{"formula": "C", "sg": "Fd-3m", "case": "Mg on C's site next to interstitial C, charge -2, atom: Mg with 11 C at 1.89 to 2.59 Å, part of the defect", "xc": "r²SCAN ΔSCF", "remark": "such values missed their lab check, which had only other elements; the frozen core may make Mg's shifts 10 to 20% too large", "Mg 2p core-level binding energy shift relative to substitutional Mg on the C site in charge state -2 [eV]": 2.18, "initial-state term of ΔEB(Mg 2p) (reference: Mg on the C site, defect charge -2) [eV]": 1.96, "final-state contribution to the Mg 2p core-level shift relative to Mg on the C site in charge state -2 [eV]": 0.22}
{"formula": "alpha-quartz silicon(IV) oxide", "case": "(H_i–Mg_Si) defect complex, charge -1, atom: Mg with 4 O at 1.84 to 2.07 Å, part of the defect", "xc": "PBEsol ΔSCF on r²SCAN geometries", "remark": "such values missed their lab check, which had only other elements; the frozen core may make Mg's shifts 10 to 20% too large", "Mg 2p core-level binding energy shift relative to substitutional Mg on the Si site in charge state -2 [eV]": 1.77}